Computed values

IrCl(CO)3 adsorbed on Al/Ir-terminated IrAl(110) precovered with 3.9 C2H5 per nm², 1.02 nm² cell
functional: rev-vdW-DF2
maximum C–O bond distance in the adsorbate: 1.20 Å
intramolecular Ir–Cl bond length of the adsorbed species: 2.72 Å